Simulation summary

DFT-LDA run on Mn₃CoAl₄ intermetallic [No. 123], Ge_Al (12-fold site), 1 in 16 (remark: doubtful: it includes the strain energy of another functional's geometry) finished: substitution energy = 0.49 eV
GGA-PBEsol run on wolframite-type scandium tantalate, Ge_Sc, 1 in 4 finished: substitution energy = 6.72 eV